First-principles data

LDA run on TaNbC₂ (space group P6̄m2, hexagonal), (112̄0)-oriented surface, 7.4 Å thin film finished: workfunction = 4.42 eV
PBEsol run on B6P4SbAs (space group C222) finished: ΔEf = -0.16 eV atom⁻¹
PBEsol run on HfSnGeSi₃N₈ (space group Pm, monoclinic) finished: ΔE_mix vs. Pm Sn₂GeSi₃N₈ and Pm Hf₂GeSi₃N₈ = -0.398 meV atom⁻¹
PBE run on TiC, (001) film, thickness ~9 Å, Hf replacing the outermost Ti atoms finished: nearest-neighbor distance averaged over all atoms = 2.151 Å, thickness excluding van der Waals radii = 6.855 Å, distance from a substituted site to the nearest host atom in the film = 2.169 Å
PBEsol run on MgCd₂Zn₂Te₅ (space group Imm2, orthorhombic) finished: lowest ω_opt(Γ) (< 0 if imaginary) = 25.90 cm⁻¹
r2SCAN run on CdZn₂S₂Se (space group I4̄m2, tetragonal), (100)-oriented surface, 7.9 Å thin film finished: EA = 3.80 eV
HSE06 run on Ga3P2As (space group Cm), neutral Ga vacancy (site 4 of 6), 36-atom cell finished: computed largest Eg near the Fermi energy = 1.164 eV, net spin magnetization integrated over the cell = 1.003 μB, highest spin magnetic moment among all atomic sites = 0.231 μB
PBE run on Ba2PbTiO6 (space group Cm), neutral O interstitial, 30-atom cell finished: computed largest Eg near the Fermi energy = 0.269 eV, computed energy gap between occupied and unoccupied states = 0.222 eV
r2SCAN run on bcc Fe, substitutional Pt, substitution level 1/32 (remark: doubtful: it includes the strain energy of another functional's geometry) finished: energy of substitution = -1.30 eV
r2SCAN run on 2H-SiC (space group P63mc), (10-10) surface, 8.0 Å film, hydrogen-capped finished: ionisation energy = 5.16 eV
PBE run on YInO₃ (space group Pm, monoclinic) (remark: doubtful: it includes the strain energy of another functional's geometry) finished: ΔE_mix vs. P21/m Y₂O₃ and P21/m In₂O₃ = 17.84 meV atom⁻¹
rev-vdW-DF2 run on MnNiSe₂ (space group R3m, rhombohedral), sheet, 4L finished: net magnetization = 0.80 μB/atom
vdW-DF-cx run on LaYO₃ (space group P3m1, trigonal), neutral Y on the La site, biaxially strained by +2% in the (0001) plane, cell of 30 atoms finished: computed largest Eg near the Fermi energy = 3.867 eV, computed energy gap between occupied and unoccupied states = 3.867 eV
PBEsol run on AlGa3N2P2 (space group Pm) finished: average Ga nearest-neighbor distance = 1.994 Å, average Al nearest-neighbor distance = 1.955 Å
RPBE run on Al₅PAs₄ (space group R3m, rhombohedral), S substituting for P, substitution level 1/4 (remark: doubtful: it includes the strain energy of another functional's geometry) finished: energy of substitution = 0.63 eV
PBE run on GeSi₃O₈ (space group Immm, orthorhombic) finished: computed energy band gap = 3.52 eV